Simulation summary

LiCuGa2Se3S [P1, No. 1] / DFT-HSE06 / frequency of the highest optical mode at Γ in the computed cell 384.9 1/cm / ΔH_mix relative to LiCuGa2Se4 (I-4) and LiCuGa2S4 (I-4) 3.578 meV per atom
Cs2PtF4Cl2 [I4/mmm, No. 139], [001] axis strained uniaxially by -2% / WC / strain energy 0.665 meV per atom / σ (uniaxial, tension positive) -0.535 GPa